At the HSE06 on r2SCAN geometries level, an O atom (neighbours Ga at 1.87 Å (which has 4 O), Ga at 1.88 Å (3 O), Ga at 1.91 Å (4 O); 3.26 Å from the defect) at an O vacancy holding one H (charge 0; as H on metal; the missing O was bonded to 1 Ga and 2 Zn; nearest metals Zn at 1.6 Å, Ga at 1.9 Å, Zn at 1.9 Å, Ga at 3.3 Å and Ga at 3.4 Å) in gallium zinc oxide (amorphous, 1 Ga per 1 Zn) (remark: not checked against measurements; a learned potential made the glass; this form is never the stable one in HSE06) shows a ¹⁷O isotropic hyperfine coupling constant of -125 MHz, a smallest-magnitude principal value of the ¹⁷O hyperfine tensor of -112 MHz, a principal ¹⁷O hyperfine coupling constant of intermediate magnitude of -114 MHz and a ¹⁷O hyperfine principal value (largest in magnitude) of -150 MHz.
According to LAK on r2SCAN geometries, an O atom (neighbours Ga at 1.86 Å (which has 4 O), Ga at 1.89 Å (4 O), Ga at 2.00 Å (4 O); 2.62 Å from the defect) at an O vacancy (charge +1; the missing O was bonded to 2 Ga and 1 Zn; nearest metals Ga at 1.6 Å, Zn at 1.8 Å, Ga at 3.1 Å, Zn at 3.3 Å and Ga at 3.5 Å) in gallium zinc oxide (amorphous, 2 Ga per 1 Zn) (remark: not checked against measurements; a learned potential made the glass; this form is never the stable one in HSE06) has a ¹⁷O isotropic hyperfine coupling constant of -84.0 MHz, a smallest-magnitude principal value of the ¹⁷O hyperfine tensor of -77.0 MHz, a principal ¹⁷O hyperfine coupling constant of intermediate magnitude of -77.0 MHz and a ¹⁷O hyperfine principal value (largest in magnitude) of -98.0 MHz.
At the HSE06 on r2SCAN geometries level, an O atom (neighbours Ga at 1.84 Å (which has 4 O), In at 2.13 Å (4 O), In at 2.19 Å (6 O); 3.82 Å from the defect) at an O vacancy holding one H (charge 0; as H on metal; the missing O was bonded to 2 In and 1 Zn; nearest metals Zn at 1.8 Å, In at 2.2 Å, In at 2.3 Å, Zn at 2.9 Å and Ga at 3.5 Å) in amorphous InGaZnO_x (In/Ga/Zn molar ratio 2/1/2) (remark: not checked against measurements; a learned potential made the glass; it may ionize in a larger cell; this form is never the stable one in HSE06) shows a ¹⁷O isotropic hyperfine coupling constant of -91.0 MHz, a smallest-magnitude principal value of the ¹⁷O hyperfine tensor of -80.0 MHz, a principal ¹⁷O hyperfine coupling constant of intermediate magnitude of -80.0 MHz and a ¹⁷O hyperfine principal value (largest in magnitude) of -114 MHz.
At the HSE06 on r2SCAN geometries level, an O atom (neighbours Zn at 1.81 Å (which has 3 O), Zn at 1.91 Å (4 O), Zn at 1.95 Å (4 O); 3.3 Å from the defect) at an O vacancy with one H 2.0 Å away (charge 0; as H on metal; the missing O was bonded to 4 Zn; the metals nearest to the vacant site are Zn at 1.9 Å, Zn at 1.9 Å, Zn at 2.3 Å, Zn at 2.4 Å and Zn at 3.4 Å) in amorphous In-Zn oxide (In:Zn = 1:5) (remark: not checked against measurements; a learned potential made the glass; it may ionize in a larger cell; this form is never the stable one in HSE06) shows a ¹⁷O isotropic hyperfine coupling constant of -21.5 MHz, a smallest-magnitude principal value of the ¹⁷O hyperfine tensor of -16.6 MHz, a principal ¹⁷O hyperfine coupling constant of intermediate magnitude of -16.8 MHz and a ¹⁷O hyperfine principal value (largest in magnitude) of -31.0 MHz.
According to LAK on r2SCAN geometries, an O atom (neighbours Ga at 1.82 Å (which has 3 O), Ga at 1.83 Å (4 O), Zn at 2.08 Å (5 O); 3.19 Å from the defect) at an O vacancy holding one H (charge 0; as H on metal; the missing O was bonded to 1 Ga and 2 Zn; nearest metals Zn at 1.6 Å, Zn at 2.0 Å, Ga at 2.3 Å, In at 3.1 Å and Ga at 3.4 Å) in amorphous InGaZnO_x (In/Ga/Zn molar ratio 5/1/3) (remark: not checked against measurements; a learned potential made the glass; it may ionize in a larger cell; this form is never the stable one in HSE06) has a ¹⁷O isotropic hyperfine coupling constant of -57.1 MHz, a smallest-magnitude principal value of the ¹⁷O hyperfine tensor of -48.6 MHz, a principal ¹⁷O hyperfine coupling constant of intermediate magnitude of -48.9 MHz and a ¹⁷O hyperfine principal value (largest in magnitude) of -74.0 MHz.